DFT results

Compound	Symmetry	System	Method	Remark	Result
tetragonal (P42/nmc) Hf0.75Zr0.25O2 with Ga on 6.25% of the cation sites and compensating vacancies on 1.56% of the O sites	-	stress-free, one quasi-random Hf23Zr7Ga2O63 cell	DFT-LDA	the same calculation in r2SCAN+rVV10 missed its lab check; the tetragonal cell is distorted, and is tetragonal only on average	total energy relative to the ferroelectric orthorhombic phase (Pca21) 8.8 meV per formula unit
aqueous [Ni(NH3)3(H2O)3]³⁺	-	octahedral, doublet	ωB97M-V/SMD//B3LYP-D4 with no outer waters	-	minimum WBI(Ni–N$_{ammine}$) 0.42; maximum nickel-ammonia Wiberg bond order 0.47; min. Ni–O(aqua) Wiberg bond order (WBO) 0.18; largest Ni–O(water) Wiberg bond index 0.25
monoclinic HfO$_{2}$	P2$_{1}$/c	Sc$_{Hf}$–Y$_{Hf}$ complex, charge -1, spin 1/2, about C1 symmetry, nucleus: Sc with 7 O at 2.06 to 2.26 Å, part of the defect, 2.15 Å from the atom with the most spin	DD-PBE0 on HSE06 geometries	this charge is never the stable one	atomic spin population (Voronoi partitioning) -0.011 electrons
reaction Rh(C2H4)2(acac)* → Rh(C2H4)2* + acac* on Rh(111) precovered with 10.2 Si per nm²	-	1.57 nm² cell, acac: acetylacetonate	harmonic transition-state theory on r2SCAN+rVV10//rev-vdW-DF2	the same calculation in rev-vdW-DF2 missed its lab check on clean surfaces' barriers; the saddle has no imaginary mode on a rigid slab; the surface itself rearranges; the slab's lower magnetic state isn't used; may be too fast, as any rise to the separated fragments isn't counted	log10 of the reactive sticking coefficient at 300 °C 0.0